First-principles data

* amorphous In-Ga mixed oxide with a molar In-to-Ga ratio of 1:5, O vacancy with one H 3.1 Å away (charge 0; as a hydroxyl; the missing O was bonded to 1 In and 2 Ga; the metals nearest to the vacant site are Ga at 1.5 Å, Ga at 1.5 Å, Ga at 3.0 Å, In at 3.0 Å and In at 3.4 Å): LAK on r2SCAN geometries (remark: not checked against measurements; a learned potential made the glass; this form is never the stable one in HSE06) In, Ga and H hyperfine-induced ESR width (SD of the full spectrum about its centre) 159.8 mT, root-mean-square width of the entire electron spin resonance spectrum arising from indium, gallium and hydrogen hyperfine interactions (neglecting the nucleus that broadens it most) 23.9 mT, fractional spin participation ratio in a supercell of approximately 180 atoms 0.021
* amorphous In-Ga-Zn oxide (In:Ga:Zn = 3:1:2), O vacancy holding one H (charge 0; with one electron trapped on metals): HSE06 on r2SCAN geometries (remark: not checked against measurements; a learned potential made the glass; such forms are almost never the stable ones; most sites may ionize in a larger cell) standard deviation σ of the entire electron paramagnetic resonance spectrum due to indium, gallium and hydrogen hyperfine splittings, mean of 7 sites 400.5 mT, rms width of the whole ESR spectrum from In, Ga and H hyperfine splittings (smallest of 7 sites) 66.9 mT, total In, Ga and H hyperfine broadening of the ESR signal (1σ), highest of 7 sites 754.4 mT, 1σ spread over 7 sites in the rms width of the full EPR spectrum due to In, Ga and H hyperfine splittings 327.9 mT
* amorphous InGaZnO_x (In/Ga/Zn molar ratio 1/1/2), O vacancy holding one H (charge 0; as H on metal; the missing O was bonded to 1 In, 1 Ga and 2 Zn; nearest metals In at 1.6 Å, Zn at 2.3 Å, Zn at 2.4 Å, Ga at 2.4 Å and Ga at 3.5 Å): HSE06 on r2SCAN geometries (remark: not checked against measurements; a learned potential made the glass; this form is never the stable one in HSE06) In, Ga and H hyperfine-induced ESR width (SD of the full spectrum about its centre) 420.6 mT, root-mean-square width of the entire electron spin resonance spectrum arising from indium, gallium and hydrogen hyperfine interactions (neglecting the nucleus that broadens it most) 6.1 mT, fractional spin participation ratio in a supercell of approximately 160 atoms 0.043
* amorphous In-Ga-Zn oxide (In:Ga:Zn = 2:3:1), O vacancy (charge +1): LAK on r2SCAN geometries (remark: not checked against measurements; a learned potential made the glass; such forms are almost never the stable ones; some sites may ionize in a larger cell; some sites aren't minima in HSE06) standard deviation σ of the entire electron paramagnetic resonance spectrum due to indium, gallium and hydrogen hyperfine splittings, mean of 28 sites 220.3 mT, rms width of the whole ESR spectrum from In, Ga and H hyperfine splittings (smallest of 28 sites) 9.0 mT, total In, Ga and H hyperfine broadening of the ESR signal (1σ), highest of 28 sites 709.8 mT, 1σ spread over 28 sites in the rms width of the full EPR spectrum due to In, Ga and H hyperfine splittings 204.6 mT